Computed values

Compound, Symmetry, Functional, Hole effective mass (harmonic mean over directions) [m_e]
Zn2SnSe4, P-42m, r²SCAN, 0.330